Calculated properties

rev-vdW-DF2 run on hexagonal MoTe2, (0001) biaxial strain, ε = +1% finished: lattice strain perpendicular to the (0001) planes = -0.519 %